the aqueous conversion of [ReO3(HO2)(H2O2)(H2O)] (distorted octahedral, singlet, ligand bound by 1 O and 1 OH, protonated at O ×2 and coordinated O) to [ReO2(HO2)(O2)] (trigonal bipyramidal, singlet, ligand bound by 3 O, protonated at O), balanced by liquid water; ligand, in any protonation state: peroxide by PBE0-D3(BJ)/SMD//B3LYP-D4 with no outer waters (remark: not checked against measurements) -> ΔG° at 25 °C -24.4 kJ mol⁻¹
aqueous conversion of [VCl(OH)2(H2O)3] (octahedral, triplet) to [VCl(OH)2(H2O)2] (trigonal bipyramidal, triplet), water in the balanced reaction taken as liquid by LC-ωPBE-D3(BJ)/SMD//B3LYP-D4 with no outer waters (remark: not checked against measurements) -> ΔG° at 25 °C 2.6 kJ mol⁻¹
aqueous conversion of [Cu(NH3)2(OH)(H2O)2]⁺ (square pyramidal, doublet) to [Cu(NH3)2(OH)(H2O)]⁺ (square planar, doublet), water in the balanced reaction taken as liquid by ωB97M-V/SMD//B3LYP-D4 with no outer waters (remark: not checked against measurements) -> ΔG° at 25 °C -1.2 kJ mol⁻¹
aqueous conversion of [Cu(C3H2O4)(H2O)3] (square pyramidal, doublet, ligand bound by 2 carboxyl O) to [Cu(C3H2O4)(H2O)4] (octahedral, doublet, ligand bound by 2 carboxyl O), balanced by liquid water; ligand, in any protonation state: malonate by ωB97M-V/SMD//B3LYP-D4 with no outer waters (remark: not checked against measurements) -> ΔG° at 25 °C 2.9 kJ mol⁻¹
the aqueous conversion of [Hf(C2O4)(H2O)6]²⁺ (square antiprismatic, singlet, ligand bound by 2 carboxyl O) to [Hf(C2O4)(H2O)5]²⁺ (capped trigonal prismatic, singlet, ligand bound by 2 carboxyl O), balanced by liquid water; ligand, in any protonation state: oxalate by PBE0-D3(BJ)/SMD//B3LYP-D4 with no outer waters (remark: not checked against measurements) -> ΔG° at 25 °C 5.7 kJ mol⁻¹
aqueous conversion of [MoF(OH)3(H2O)2] (distorted octahedral, triplet) to [MoOF(OH)(H2O)2] (square pyramidal, singlet), water in the balanced reaction taken as liquid by PBE0-D3(BJ)/SMD//B3LYP-D4 with no outer waters (remark: not checked against measurements) -> ΔG° at 25 °C 35.1 kJ mol⁻¹
aqueous conversion of [Sn(NH3)3(H2O)2]²⁺ (roughly square pyramidal, singlet) to [Sn(NH3)3]²⁺ (trigonal pyramidal, singlet), water in the balanced reaction taken as liquid by LC-ωPBE-D3(BJ)/SMD//B3LYP-D4 with no outer waters (remark: not checked against measurements) -> ΔG° at 25 °C -10.2 kJ mol⁻¹
aqueous conversion of [Ga(C2H4NO2)(H2O)4]²⁺ (octahedral, singlet, ligand bound by 1 amine N and 1 carboxyl O) to [Ga(C2H5NO2)(OH)(H2O)4]²⁺ (octahedral, singlet, ligand bound by 1 carboxyl O, protonated at amine N), balanced by liquid water; ligand, in any protonation state: glycinate by ωB97M-V/SMD//B3LYP-D4 with no outer waters (remark: not checked against measurements) -> ΔG° at 25 °C 6.0 kJ mol⁻¹